DFT results

A sheet of 2H-WSSe (4-layer stack) was studied in PBE+D3(BJ) (remark: doubtful), where its workfunction equals 5.63 eV.
A neutral Ru vacancy (next to 1 Ge, 6 Ru and 6 Si) in Ru4GeSi3 [R3] (32-atom cell, from the pure elements) was studied in r2SCAN+rVV10 (remark: doubtful: it includes the strain energy of another functional's geometry), where its formation enthalpy equals 1.59 eV.